DFT results

## MgMnIn4S8 (space group R3m), Hg substituting for In (4-fold site), 1 in 8
PBEsol results
remark: not the ground state
lattice constant a: 7.594 Å
lattice constant c: 18.32 Å
mean distance from the doped site to its 4 nearest neighbours: 2.543 Å
change in volume per atom: -0.675 %

## Al$_{3}$Pt$_{4}$ScLa$_{2}$ (space group C222, No. 21), Hg substitutional on Al (4-fold site), 1 of 9 replaced
PBEsol results
lattice constant a: 6.054 Å
lattice constant b: 6.056 Å
lattice constant c: 10.88 Å
mean distance from the doped site to its 4 nearest neighbours: 2.865 Å
change in volume per atom: 0.816 %

## In$_{3}$O$_{4}$ (space group I4$_{1}$/amd, No. 141), Sn substitutional on In (4-fold site), 1 of 12 replaced
r2SCAN results
lattice constant a: 6.584 Å
lattice constant c: 9.349 Å
mean distance from the doped site to its 4 nearest neighbours: 2.342 Å
change in volume per atom: 1.331 %

## Ba$_{5}$Sb$_{4}$ (space group P2$_{1}$/c, No. 14), Bi substitutional on Sb (7-fold site), 1 of 16 replaced
r2SCAN results
lattice constant a: 10.07 Å
lattice constant b: 9.170 Å
lattice constant c: 9.125 Å
mean distance from the doped site to its 7 nearest neighbours: 3.564 Å
change in volume per atom: 0.303 %

## SnPb$_{4}$S$_{4}$Se (space group C2, No. 5), In substitutional on Sn, 1 of 5 replaced
r2SCAN results
lattice constant a: 7.379 Å
lattice constant b: 21.07 Å
lattice constant c: 4.247 Å
mean distance from the doped site to its 6 nearest neighbours: 2.715 Å

## Sc2MnNi3 (space group P63/mmc)
PBEsol results
lattice constant a: 4.909 Å
lattice constant c: 7.812 Å
density: 6.537 g/cm³
mean distance to the nearest neighbour: 2.551 Å
mean distance from Mn to its 6 nearest neighbours: 2.426 Å

## RuPdF$_{6}$ (space group R$\bar{3}$, No. 148), Os substitutional on Ru, 1 of 4 replaced
r2SCAN results
lattice constant a: 5.047 Å
lattice constant c: 14.28 Å
mean distance from the doped site to its 6 nearest neighbours: 1.925 Å
change in volume per atom: 1.364 %

## Ti4WRu3 (space group P4/mmm)
r2SCAN results
lattice constant a: 3.074 Å
lattice constant c: 12.52 Å

## CrTa$_{2}$B$_{6}$ (space group P6/mmm, No. 191), P substitutional on B (site 1 of 2), 1 of 24 replaced
r2SCAN results
lattice constant a: 3.082 Å
lattice constant c: 9.789 Å
mean distance from the doped site to its 3 nearest neighbours: 1.889 Å
change in volume per atom: 2.268 %

## Ag$_{3}$Pd (space group P6$_{3}$/mmc, No. 194)
r2SCAN results
lattice constant a: 5.724 Å
lattice constant c: 4.687 Å

## CaHfCu4Al2 (space group P-6m2), Ti substituting for Hf, 1 in 4
r2SCAN results
lattice constant a: 4.225 Å
lattice constant c: 8.461 Å
mean distance from the doped site to its 14 nearest neighbours: 2.808 Å
change in volume per atom: -0.807 %

## marcasite-type RuN$_{2}$, W substitutional on Ru, 1 of 8 replaced
r2SCAN results
lattice constant a: 4.032 Å
lattice constant b: 4.923 Å
lattice constant c: 2.737 Å
mean distance from the doped site to its 6 nearest neighbours: 2.103 Å
change in volume per atom: 0.803 %